According to r²SCAN+rVV10, AuBr$_2$S$_2$Se$_4$ ($\bar{1}$12) (P$\bar{1}$) has an E$_{vac}$ − E$_F$ of 5.23 eV.
According to r²SCAN, the (100) surface of Zr3Rh (I-42m) has an E$_{vac}$ − E$_F$ of 3.52 eV.
At the r²SCAN level, the (20$\bar{1}$) facet of Y$_2$CoSi$_2$ (yttrium cobalt silicide) (C2/m) shows an E$_{vac}$ − E$_F$ of 2.68 eV.
According to r²SCAN, the (11$\bar{2}$0) facet of Ti$_3$PtN (titanium platinum nitride) (R$\bar{3}$c) has an E$_{vac}$ − E$_F$ of 2.82 eV.
At the r²SCAN level, the (133) surface of La2Cu4Zn5 (Fmmm) shows an E$_{vac}$ − E$_F$ of 3.48 eV.
According to r²SCAN, the (211) facet of Hf$_2$Ge (hafnium germanide) (I4/mcm) has an E$_{vac}$ − E$_F$ of 4.20 eV.
At the r²SCAN level, the (101) facet of HfZr$_7$ intermetallic (Immm) shows an E$_{vac}$ − E$_F$ of 3.41 eV.
At the r²SCAN level, the (10$\bar{2}$) facet of Pd$_4$Cu$_5$Al intermetallic (P$\bar{1}$) shows an E$_{vac}$ − E$_F$ of 4.82 eV.
At the r²SCAN+rVV10 level, the (110) facet of BaSnSb$_2$ (barium tin antimonide) (I4/mcm) shows an E$_{vac}$ − E$_F$ of 2.47 eV.
According to r²SCAN, the (100) surface of Nb3Pd (Pm-3n) has an E$_{vac}$ − E$_F$ of 4.09 eV.
According to r²SCAN+rVV10, the (110) facet of ZnAl$_2$Si (zinc aluminum silicide) (P4/mmm) has an E$_{vac}$ − E$_F$ of 4.45 eV.
At the r²SCAN level, the (110) surface of Fe8Co2Si (C2/m) shows an E$_{vac}$ − E$_F$ of 4.16 eV.
At the r²SCAN level, the (31$\bar{1}$) facet of Sr$_2$RuTaO$_6$ (strontium ruthenium tantalum oxide) (C2/m) shows an E$_{vac}$ − E$_F$ of 4.23 eV.
Experiment gives Dy (A3 (hcp), P63/mmc) a work function of 3.09 eV (thermionic). At the r²SCAN level, hcp dysprosium (10$\bar{1}$0) shows an E$_{vac}$ − E$_F$ of 3.32 eV.
According to r²SCAN, the (010) facet of CaCuIn$_2$ intermetallic (Cmcm) has an E$_{vac}$ − E$_F$ of 2.96 eV.
At the r²SCAN level, the (01-18) surface of Ta4Ru (R-3m) shows an E$_{vac}$ − E$_F$ of 4.42 eV.
According to r²SCAN, L10 AuPd (110) (P4/mmm) has an E$_{vac}$ − E$_F$ of 5.31 eV.
According to r²SCAN, the ErNi₂P₂ (114) surface (I4/mmm) (spin-paired calculation) has an E$_{vac}$ − E$_F$ of 3.80 eV.
According to r²SCAN, the (21$\bar{3}$0) facet of Ca$_2$RuGa$_3$ intermetallic (P6$_3$/mmc) has an E$_{vac}$ − E$_F$ of 3.25 eV.
At the r²SCAN level, L10 NiZn (110) (spin-unpolarized) shows an E$_{vac}$ − E$_F$ of 4.55 eV.
According to PBEsol, the (112) surface of Pd4Cu3Al2 (I4/mmm) has an E$_{vac}$ − E$_F$ of 4.78 eV.
At the r²SCAN level, As$_2$Ba$_2$MnO$_2$Zn$_2$ (103) (I4/mmm) shows an E$_{vac}$ − E$_F$ of 2.00 eV.
At the r²SCAN level, the (111) facet of Mn$_3$Pd$_{20}$P$_6$ (manganese palladium phosphide) (Fm$\bar{3}$m) shows an E$_{vac}$ − E$_F$ of 4.76 eV.
At the r²SCAN level, CSbZr$_2$ (10$\bar{1}$2) (P6$_3$/mmc) shows an E$_{vac}$ − E$_F$ of 3.40 eV.